Calculated properties

Calculations on neutral Ta_Nb in NbTaC2 [#166] (28 atoms/cell) with GGA-PBEsol yield an average nearest-neighbor outward relaxation at the defect site of -0.016 Å and a largest host-atom relaxation distance of 0.017 Å.
With GGA-PBEsol, we obtain for Sr4HfTiNb2O12 [I4/mmm] a cell volume per atom of 13 Å³/atom.